Simulation summary

* ordered Rb₀.₄Na₀.₆Br (C2/m, monoclinic): PET-OMat-S+D3(BJ) (machine-learned potential) bulk elastic modulus 17 GPa
* Cs₂H₂Te (C2/c, monoclinic): DFT (r2SCAN) bulk elastic modulus 11 GPa
* Fr₃HCl₂ (P3̄m1, trigonal): HSEsol bulk elastic modulus 12 GPa
* Li3ErBi2 (P-3m1): SevenNet-0 (machine-learned potential) bulk elastic modulus 43 GPa
* SnCd₄Se₂Te₃ (R3̄m, rhombohedral): PET-OMat-S (machine-learned potential) bulk elastic modulus 46 GPa
* TaYbO₄ (I4₁/amd, tetragonal): hybrid DFT (HSE06) bulk elastic modulus 148 GPa
* SnIn₂BaO₆ (R3̄, rhombohedral), on the lattice of SrIn2SnO6: DFT (r2SCAN) bulk elastic modulus 128 GPa
* AuCu5P (P4/mmm): PET-OMat-S (machine-learned potential) bulk elastic modulus 126 GPa
* Pb₃Ca (Pm3̄m, cubic): DFT-LDA bulk elastic modulus 49 GPa
* Hf2Pd2GaBi (P-4m2): PET-OMat-S+D3(BJ) (machine-learned potential) bulk elastic modulus 129 GPa
* CdCa₅ (C2/m, monoclinic): hybrid DFT (HSE06) (remark: doubtful: it relaxed to a cell whose proportions differ from the given one's by over 8%) bulk elastic modulus 19 GPa
* SnSi5N8 (F-43m): GFN1-xTB (tight binding) bulk elastic modulus 201 GPa